Within DFT-LDA, AuSe2Br6 (space group No. 2) (pressurized to 1 GPa) is found to have a N(E) within ~0.2 eV of EF of 0.319 states/eV per atom. Within DFT (PBEsol), VTa2SiC4 (space group No. 160) (in the ZrTa2SiC4 lattice) is found to have a N(E) within ~0.2 eV of EF of 0.431 states/eV per atom. B2 PdAl (uniaxially strained by +1% along [111]) was studied in r2SCAN+rVV10, where its N(E) within ~0.2 eV of EF equals 0.298 states/eV per atom, its mean Fermi speed equals 10.98 10⁵ m/s, its strain energy per atom equals 1.039 meV per atom and its σ (uniaxial, tension positive) equals 2.424 GPa. Within HISS, MoReGaC (space group No. 164) is found to have a N(E) within ~0.2 eV of EF of 0.507 states/eV per atom. Heusler FeCo2Ga was studied in v2-sregTM, where its N(E) within ~0.2 eV of EF equals 0.237 states/eV per atom, its mean Fermi speed equals 6.904 10⁵ m/s, its near-EF spin polarization equals 72.66 % and its largest on-site spin moment equals 2.748 Bohr magnetons. Within HISS, Li7Al (space group No. 2) is found to have a N(E) within ~0.2 eV of EF of 0.295 states/eV per atom. Within HSEsol, LaY2B6 (space group R-3m) is found to have a N(E) within ~0.2 eV of EF of 0.318 states/eV per atom. Nb3VC3 (space group R3m) was studied in r2SCAN meta-GGA, where its N(E) within ~0.2 eV of EF equals 0.461 states/eV per atom. Ag2CuAl3 (space group No. 123) (in the Rh2CuAl3 lattice) was studied in r2SCAN meta-GGA, where its N(E) within ~0.2 eV of EF equals 0.251 states/eV per atom, its C11 equals 174.0 GPa, its C12 equals 246.3 GPa, its C13 equals 221.9 GPa, its C33 equals 192.0 GPa and its C44 equals 67.54 GPa. Within r2SCAN meta-GGA, SrZrSb2 (space group No. 166) (in the SrTiSb2 lattice) is found to have a N(E) within ~0.2 eV of EF of 0.195 states/eV per atom and a mean Fermi speed of 6.290 10⁵ m/s. TaCu2 (space group No. 139) was studied in SG4, where its N(E) within ~0.2 eV of EF equals 0.798 states/eV per atom, its mean Fermi speed equals 5.384 10⁵ m/s, its G_VRH equals 55.40 GPa, its modulus of elasticity (Hill average) equals 150.9 GPa, its C11 equals 229.7 GPa and its C12 equals 158.9 GPa. Within DFT (PBEsol), In4Cd3 (space group No. 166) (pressurized to 3 GPa) (remark: doubtful) is found to have a N(E) within ~0.2 eV of EF of 0.397 states/eV per atom.